We ran MACE-MPA-0 (machine-learned potential) on the (100) surface of MnP-type ZrTe [Pnma] (7.4 Å film) and found that its surface formation energy is 0.9 J m⁻².
When an Al_Si center in beta-YPS (1 out of 6) is calculated with PBE, the net magnetic moment of the simulation cell (spin only) is 1 μ_B and the largest single-site spin moment (m_max) is 0.320 μ_B.
We ran revPBE on a (0 0 1) slab of TiRuGe (titanium ruthenium germanide) [P4/nmm, no. 129] (film thickness 6.1 Å) (remark: doubtful) and found that its DOS near EF (about ±0.2 eV) is 0.259 states/eV per atom.
When HfMoN2 (hafnium molybdenum nitride) [P-6m2, no. 187] is calculated with SevenNet-l3i5 (machine-learned potential), the elastic stiffness coefficient c44 is 123.4 GPa, the Hill-averaged Poisson ratio is 0.371, the aggregate compressional wave velocity VP is 6.746 km/s, the vt (polycrystal) is 3.059 km/s and the θD from elastic constants is 461.1 K.
When a (1 1 0) slab of Ni-Cu-Al compound Ni2CuAl [Pmm2, no. 25] (film thickness 4.2 Å) is calculated with PBEsol, the average nearest-neighbor distance ⟨dNN⟩ is 2.425 angstrom, the vertical distance between the film's topmost and bottommost nuclei is 2.391 angstrom and the closest atom–atom distance is 2.377 angstrom.
We ran PBEsol on a C_B center in lanthanum hexaboride (LaB6) [Pm-3m, no. 221] (1 out of 24) and found that its substitution energy is 1.4 eV.
We ran PBEsol+U on a (11-20) slab of Cu2InAlO4 (copper indium aluminum oxide) [P-3m1, no. 164] (film thickness 6.1 Å) and found that its E_vac − E_VBM is 5.1 eV.
When a (0001) slab of A-type scandium sesquioxide (film thickness 11.1 Å) is calculated with r²SCAN, the surface formation energy is 0.6 J m⁻².